First-principles data

| Formula | Case | Functional | Remark | Result |
|---|---|---|---|---|
| the gas-phase silylation ReF6 + Si2H6 → Re(SiH3)F5 + SiH3F | - | ωB97X-D3(BJ) | - | reaction entropy at 298 K and 1 bar 17.1 J/(mol K); zero-point contribution to the reaction enthalpy 6.5 kJ/mol |
| interstitial H near the Si2N2O/Si(001) interface | 0.5 Å into the Si from interface 1, bonded to 1 Si at charge +1, bonded to 1 Si at charge -1 | HSE06 hybrid DFT | one site in one model; a metastable level; not converged with the cell's size; this method missed its lab check; includes rebonding | mass-weighted displacement ΔQ between the charge states (0/-1) 8.3 amu^½ Å |
| clean (110) facet of RuAl | ordered monolayer of the phosphonic acid C8H19O3P (R-PO(OH)2 → RPO3* + H2, R = octyl) | r2SCAN+rVV10 on rev-vdW-DF2 geometries | not checked against measurements; r2SCAN+rVV10's magnetism here may be an artefact; a small difference, which magnifies errors; at one density or more, the molecules pull a cation off the surface, and may etch it | reaction energy per added molecule (on going from 3.19 to 3.99 per nm², negative if favourable) 0.7 eV |
| adsorbate-free β-Si3N4(0001) | surface N atom (bonded to 2 Si, and to C of the adsorbate; 0.3 Å below the adsorbate-free surface's top heavy atom) beside reacted Pt(MeCp)Me3 (split into C9H15Pt (on N and Si) and H (on N)), coverage 0.67 per nm² | HSE06 ΔSCF on r2SCAN+rVV10 geometries | its lab check passed, but had no case like this; the surface is metastable, as it has a lower form; other products may be lower | core-level N 1s binding energy (from the vacuum level of the adsorbate-free surface, calibrated to one measured line) 403.28 eV; core-level N 1s binding-energy shift (relative to the substrate's own line) 0.62 eV |